MoHfTaC3 [Imm2] | r2SCAN+SOC | mean density of states in a window of roughly ±0.2 eV centred on E_F 0.375 states/eV per atom
HfTaNb [Imma] | PBEsol | mean density of states in a window of roughly ±0.2 eV centred on E_F 1.808 states/eV per atom | isotropic shear modulus μ (Hill approximation) 33.77 GPa | VRH-averaged elastic modulus E 94.71 GPa | intraband plasma frequency ω_p (isotropic average) 4.342 eV | orientationally averaged ρλ figure of merit 7.869 10⁻¹⁶ Ω m² | ν (Hill average) 0.402
ZrPt2SSe5 [P3m1], +1.5% uniaxial strain along [0001] | HSE06+D3(BJ) | mean density of states in a window of roughly ±0.2 eV centred on E_F 0.092 states/eV per atom | strain energy per atom 0.656 meV/atom | stress along the uniaxial loading direction (positive for tension) 0.690 GPa
MoNb2S6 [R-3] | vdW-DF-cx | mean density of states in a window of roughly ±0.2 eV centred on E_F 0.513 states/eV per atom
PdNi2Ge4 [R-3m] | LDA | mean density of states in a window of roughly ±0.2 eV centred on E_F 0.332 states/eV per atom
In2Si [I4/mcm] | optB88-vdW | mean density of states in a window of roughly ±0.2 eV centred on E_F 0.405 states/eV per atom
Mg2NiCu3 [R-3m] | r2SCAN | mean density of states in a window of roughly ±0.2 eV centred on E_F 0.340 states/eV per atom | intraband plasma frequency ω_p (isotropic average) 5.341 eV | in-plane Drude plasma frequency 5.585 eV | c-axis Drude plasma frequency 4.818 eV | orientationally averaged ρλ figure of merit 12.01 10⁻¹⁶ Ω m² | basal-plane ρλ 11.19 10⁻¹⁶ Ω m²
ZrV3Ru4 [P4/mmm] | r2SCAN | mean density of states in a window of roughly ±0.2 eV centred on E_F 0.647 states/eV per atom | spin polarization near the Fermi level 43.46 % | maximum spin magnetic moment on a single atom 1.758 μ_B
Ti3AuRh2 [P4/mmm] | HSE06 | mean density of states in a window of roughly ±0.2 eV centred on E_F 0.412 states/eV per atom | spin polarization near the Fermi level 6.70 % | maximum spin magnetic moment on a single atom 0.991 μ_B
TiZrIn [I4mm] | HISS | mean density of states in a window of roughly ±0.2 eV centred on E_F 0.421 states/eV per atom | mean carrier speed at the Fermi energy 4.979 10⁵ m/s
ZrIr2Ga [I4/mmm] | HSE06 | mean density of states in a window of roughly ±0.2 eV centred on E_F 0.189 states/eV per atom | mean carrier speed at the Fermi energy 10.09 10⁵ m/s
CuPdNi2Ge2 [P4mm] | MS1 | mean density of states in a window of roughly ±0.2 eV centred on E_F 0.510 states/eV per atom